DFT results

Q: What does HSE06 on r²SCAN geometries give for an O atom (bonded to 1 In, 1 Ga and 1 Zn; to 1 In, 1 Ga and 2 Zn without the defect; 2.80 Å from the defect) at an O vacancy (charge 0; the missing O was bonded to 2 In and 1 Ga; nearest metals In at 1.5 Å, In at 2.0 Å, Ga at 2.9 Å, Ga at 3.2 Å and In at 3.2 Å) in low-density non-crystalline InGaZnO4 (mass density 5.53 g/cm³) (remark: such values missed their lab check; a learned potential made the glass)?
A: The ¹⁷O quadrupole coupling constant (C_Q) is 5.43 MHz.